At the HSE06 level, Ba3SSe2 in C2/c shows a calculated smallest direct gap of 3.033 eV.